Calculated properties

Fr2Cs3HBr4 (Cm)
functional: PET-MAD-S 1.6 (machine-learned potential)
remark: doubtful: the cell and its end members may not have kept one structure
energy relative to the composition-weighted average of Fr5HBr4 and Cs5HBr4 in their I4/m forms: -8.913 meV/atom